crystal; space group; case; method; remark; surface energy [J/m2]
beryllium mercury zinc telluride (Be2HgZnTe4); P3m1; (11-20)-oriented surface, 10.4 Å slab; DFT (r2SCAN); -; 0.14
PtZn3; I4/mmm; (100) surface, 7.6 Å film; AM05; doubtful: it includes the strain energy of another functional's geometry; 1.92
Rh2AsBi; P2_1/c; (010)-oriented surface, 9.8 Å slab; DFT (r2SCAN); -; 0.86
In3Al2PAs4; Imm2; (100)-oriented surface, 4.1 Å slab; r2SCAN+D3(BJ); -; 0.69
Y5AsSb4; I4/mmm; (100)-oriented surface, 6.4 Å slab; DFT (PBEsol); -; 1.26
Ti4TaRu3Al2; P4mm; (110) surface, 6.4 Å film; BEEF-vdW; doubtful: it includes the strain energy of another functional's geometry; 2.06
Ca5PdAg4; P4/mmm; (101) surface, 14.1 Å film; PET-OMat-S (machine-learned potential); -; 0.65
Mn3Pd7 intermetallic; C2/m; (100)-oriented surface, 13.6 Å slab; DFT (r2SCAN); "not the ground state; doubtful: it includes the strain energy of another functional's geometry"; 1.64
Pb2SeTe; I4_1/amd; (101)-oriented surface, 11.2 Å slab; HISS; doubtful: it includes the strain energy of another functional's geometry; 0.21
Ca2Pt2Sn intermetallic; Immm; (100)-oriented surface, 6.7 Å slab; DFT (PBEsol); -; 1.06
Sc5S2; C2/c; (001) surface, 6.2 Å film; DFT (PBEsol); -; 1.33
thorium silicide (ThSi2); P6/mmm; (10-11)-oriented surface, 10.7 Å slab; DFT (PBEsol); -; 1.12